Calculated properties

crystal, symmetry, case, theory, remark, result
cubic SrTiO3, Pm-3m, Co incorporated on the Ti sublattice, HSE06, less sure for a partly filled d or f shell; the host's gap is unsure; this method missed its lab check, transition level ε(3+/-) measured from the VBM 0.66 eV; transition level ε(3+/-) measured down from the CBM 2.67 eV
zincblende ZnS, F-43m, Pd incorporated on the Zn sublattice, HSE06, -, zero-phonon line for electron capture in charge state 0 1.72 eV; reorganization energy for electron capture by the q = 0 defect 0.32 eV; avg. phonon energy (e⁻ capture at q = 0) 31 meV; lower bound on the Huang–Rhys factor S for electron capture in charge state 0 10.5; classical electron capture barrier for charge state 0 1.51 eV; vertical emission energy for radiative electron capture by the 0 state 1.40 eV
CH3CH2I* → CH2CH2I* + H* on Ru(0001) precovered with 5.9 Cl/nm², -, supercell area of 1.02 nm², optB88-vdW//rev-vdW-DF2, "the same calculation in rev-vdW-DF2 missed its lab check on clean surfaces' barriers; the barrier may be too high, as the path starts above the reactants' lowest state; any barrier to entering the layer is left out", "apparent activation barrier, referenced to the gas-phase reactant -0.03 eV"
amorphous In-Zn oxide (In:Zn = 5:1), -, "O atom (bonded to 2 In and 2 Zn; 3.72 Å from the defect) at interstitial H (charge +1; as a hydroxyl; nearest metals Zn at 2.3 Å, Zn at 2.3 Å, In at 2.5 Å, In at 2.6 Å and In at 2.7 Å)", HSE06 on r2SCAN geometries, such values missed their lab check; a learned potential made the glass, oxygen-17 quadrupolar coupling C_Q 1.66 MHz